Simulation summary

α-cristobalite SiO2(101) with 4.9 single silanols per nm², band of the Si-O stretch of OH bonded to Hf and Si (one mode per cell) at the reacting site before the step O-HfI3* + H2S → O-HfI2(SH)* + HI (earlier: HfI4 binds at O-H and loses I as HI), 1.6 nm² cell
functional: GGA-PBEsol
remark: not checked against measurements; less sure, as it couples to atoms that were held
IIR per cell (E ⊥ surface): 47 km/mol